KLi2LuSb2 (P-3m1) by DFT-PBEsol -> lowest zone-centre optic mode frequency (negative when imaginary) 76.17 cm-1
Au2Cu3 (I4/mmm) by PET-OMat-S (machine-learned potential) -> lowest zone-centre optic mode frequency (negative when imaginary) 76.93 cm-1
MoRh3Zn2 (P4/mmm) by PET-OMAD-S (machine-learned potential) -> lowest zone-centre optic mode frequency (negative when imaginary) 99.07 cm-1
TiCo2Al3 (P4/mmm) by MACE-MPA-0 (machine-learned potential) -> lowest zone-centre optic mode frequency (negative when imaginary) 141.6 cm-1